{"formula": "a-In–Ga–Zn–O with cation ratio In:Ga:Zn = 3:1:1", "case": "O atom (bonded to 3 In and 1 Ga; to 2 In and 1 Ga without the defect; 3.95 Å from the defect) at an O vacancy holding one H (charge -1; as H on metal; the missing O was bonded to 2 In and 2 Zn; nearest metals Zn at 2.0 Å, In at 2.3 Å, In at 2.4 Å, Ga at 2.5 Å and Zn at 2.6 Å)", "xc": "HSE06 on r²SCAN geometries", "remark": "such values missed their lab check; a learned potential made the glass; it may ionize in a larger cell; metals trap two of the electrons, and in HSE06 such forms are almost never as stable as charge +1; the sign means little, as η is near 1", "quadrupole coupling C_Q of ¹⁷O [MHz]": 3.69}
{"formula": "wurtzite GaN with B on 16.7% of the cation sites", "case": "(0001) film at -3% biaxial strain, one quasi-random Ga40B8N48 cell", "xc": "r²SCAN+rVV10", "density [g/cm³]": 6.245, "effective polar phonon frequency (perpendicular to c) [cm-1]": 639, "effective polar phonon frequency (along c) [cm-1]": 564}
{"formula": "4H-SiC(0001) passivated with one OH group per surface silicon", "case": "band of the Si-O stretch of OH bonded to Si (mixed with the motion of the slab's own bonds; the lower in wavenumber of 2 such; 11 modes per cell), cell area 1.0 nm²", "xc": "r²SCAN+rVV10", "remark": "an idealized termination", "mean length of the stretching bonds [Å]": 1.654, "Cartesian force constant between the bond's two atoms (along the bond) [eV/Å²]": 23.5}
{"formula": "a free-standing (100) film of 8 cation layers cut from rock salt (Fm-3m) MgO", "case": "2×2 cell, with 4 H2O taken up on each face per 35 Å² cell", "xc": "one-shot HSE06 on r²SCAN+rVV10 orbitals and geometries", "remark": "not checked against measurements; sensitive to the arrangement of H; the k-mesh can miss a band edge", "electron affinity (from the bulk band edge, mean of both faces) [eV]": -0.84}